DFT results

| formula | space group | system | functional | remark | substitution energy [eV] |
|---|---|---|---|---|---|
| AgNO₃ | P2₁2₁2 | sodium substituting for silver, on 1 of 8 sublattice sites | PET-OMat-S (machine-learned potential) | - | -3.38 |
| SrScSb | P4/nmm | hafnium substituting for scandium, on 1 of 8 sublattice sites | mBEEF | doubtful: it includes the strain energy of another functional's geometry | 0.74 |
| LiScI4 | C2/m | S substituting for I (next to 1 Li and 2 Sc), 1 in 24 | r2SCAN+D3(BJ)-ATM | - | 1.34 |
| Ti₄SiN₂ | Cmcm | carbon substituting for nitrogen, on 1 of 12 sublattice sites | SevenNet-0 (machine-learned potential) | - | 1.75 |
| ordered Ga₀.₈Al₀.₂N | Imm2 | arsenic substituting for nitrogen (next to 4 Ga), on 1 of 25 sublattice sites | r2SCAN+D3(BJ)-ATM | doubtful: it includes the strain energy of another functional's geometry | 3.26 |
| α-Bi₂Te₃ | - | selenium substituting for tellurium (6-fold site), on 1 of 21 sublattice sites | PET-MAD-S 1.6 (machine-learned potential) | doubtful: it includes the strain energy of another functional's geometry | -0.25 |
| CaAu₂Al | Pnma | indium substituting for aluminum, on 1 of 8 sublattice sites | HSE06 | - | 0.41 |
| CsNaCuP | P21/m | Sn substituting for P, 1 in 8 | r²SCAN | - | 1.84 |